r²SCAN predicts that a Mo-on-Bi substitution (MoBi) in hexagonal Bi2Ta3S6 [No. 193] (1-in-8 replacement) has a lattice parameter a of 5.740 angstrom, a lattice constant c of 17.25 angstrom, a mean dopant-site bond length (CN = 2) of 2.553 angstrom and a volumetric strain based on volume per atom of -1.317 %.

HSE predicts that tetragonal ordered Hf0.5Ti0.5FeIrGa [No. 115] has a lattice parameter a of 4.273 angstrom, a lattice constant c of 6.061 angstrom, a mass density of 12.93 g cm⁻³, a mean nearest-neighbour distance of 2.604 angstrom and an average bond length from Hf to its 8 closest atoms of 2.651 angstrom.